{"compound": "MnCo2Ga4", "space_group": "P4/mmm", "method": "DFT-r2SCAN", "density [g/cm³]": 7.85, "energy above competing phases [meV/atom]": 31, "cohesive energy [eV/atom]": 3.62, "states at Fermi level [per eV per atom]": 0.34}
{"compound": "Ag2GaAlO4", "space_group": "#12", "system": "temperature: 300", "method": "DFT-r2SCAN", "lattice thermal conductivity along c at 300 K by the Boltzmann equation in r2SCAN [W/(m K)]": 17.63}
{"compound": "AlTi4N3 MAX phase", "method": "DFT-r2SCAN", "bulk modulus [GPa]": 213, "lab value": "bulk modulus 216 GPa (MAX phase)"}
{"compound": "In3GaP4", "space_group": "#215", "method": "r2SCAN+rVV10", "formation energy [eV per atom]": -0.4}